DFT results

Mg2Zn4S4TeSe in #8 by DFT (PBEsol) => directionally averaged hole effective mass (harmonic mean) 0.296 m0